DFT results

* NiAl(110)/WC-type TaN(0001) CSL heterointerface (Ta-terminated TaN) with interstitial O, area per solute 1.51 nm², supercell with 13:20 surface cells, rotation angle 16.1°, in-plane strains in TaN of 1.5% and -0.6%: r2SCAN (remark: not checked against measurements; an idealized interface, with no sites tried inside the TaN) E_seg,min (bulk interstitial reference in NiAl, negative = bound) -2.54 eV
* interstitial F at the Σ7 (321)[-111] symmetric tilt grain boundary in CsCl-type NiAl, area per solute atom of 0.92 nm²: PBEsol (remark: not checked against measurements) E_seg,min (bulk interstitial reference in NiAl, negative = bound) -1.76 eV